First-principles data

Q: What does r2SCAN+rVV10 give for Sr2Ni2As2N (space group C2/m) (-1% uniaxial strain along [001])?
A: The density of states within about 0.2 eV of the Fermi level is 0.565 states/eV per atom.